Simulation summary

Formula & Space group & System & Theory & Remark & Electron effective mass m* [m0] \\
\hline
Cd2SSe & R3m & +1% biaxial strain in the (0001) plane & WC & - & 0.07 \\
Cs2 F1 I1 & R-3m & - & revPBE+D3(BJ) & - & 0.41 \\
rock-salt NaBr & Fm-3m & -3.6% biaxial strain in the (001) plane, other dimensions held & PBE+D3(BJ) & - & 0.31 \\
Ge1 K2 O3 & C2/c & - & PBE & - & 0.52 \\
ordered TlMg$_{0.5}$Zn$_{0.5}$H$_{3}$ & Fm-3m & - & mBJ & - & 0.29 \\
Mg2 O4 Zr1 & Imma & +1% uniaxial strain along [010] & PBE & - & 1.23 \\
O4 Ta1 Y1 & P2$_{1}$/c & - & PBEsol & - & 1.37 \\
BaCa2Sb2 & P-3m1 & - & GLLB-SC & - & 0.52 \\
ordered Sn$_{0.5}$Ge$_{0.5}$S & P1 & - & r2SCAN+rVV10 & - & 0.25 \\
ordered W$_{0.25}$Mo$_{0.75}$Se$_{2}$ & Pmm2 & - & r2SCAN+rVV10 & doubtful & 0.89 \\
Ge1 O4 Zr1 & I-4m2 & - & r²SCAN & - & 0.61 \\
Ga2 S2 Te1 & I4$_{1}$md & +1.6% biaxial strain in the (001) plane & LDA & - & 0.39 \\